The (20-21) face of Hf-Os-Cu compound Hf3OsCu2 in P-3m1 was studied in DFT (r2SCAN), where its surface formation energy equals 2.1 J m⁻².
Within DFT (r2SCAN), the (011) face of silver zinc indium sulfide (AgZn3InS5) in P1 is found to have a surface formation energy of 0.4 J m⁻².
The (-211) surface of Na13Cd2 in P-1 was studied in r2SCAN+rVV10, where its surface formation energy equals 0.3 J m⁻².
Within r2SCAN+rVV10, the (11-21) face of ordered Mg0.2Zn0.8Te in P3m1 is found to have a surface formation energy of 0.5 J m⁻².
Within DFT (r2SCAN), the (20-21) face of scandium copper germanide (ScCuGe) in P-62m is found to have a surface formation energy of 1.5 J m⁻².
The (001) surface of AgGa3As2Te2 in P-4m2 was studied in r2SCAN+rVV10, where its surface formation energy equals 0.5 J m⁻².
The (11-1) face of bismuth indium sulfide (BiInS2) in P21/m was studied in r2SCAN+rVV10, where its surface formation energy equals 0.3 J m⁻².
The (100) face of B2 CaTe was studied in DFT (r2SCAN), where its surface formation energy equals 0.1 J m⁻².
The (10-11) face of Ti2SnC MAX phase was studied in DFT (r2SCAN), where its surface formation energy equals 1.8 J m⁻².
The (01-1) face of RbSbBrF3 in P-1 was studied in r2SCAN+rVV10, where its surface formation energy equals 0.2 J m⁻².
Within DFT (r2SCAN), the (001) surface of TmVO4 in I41/a is found to have a surface formation energy of 0.9 J m⁻².
Within DFT (r2SCAN), the (010) surface of Mn3FeGe2 in Ibam is found to have a surface formation energy of 1.0 J m⁻².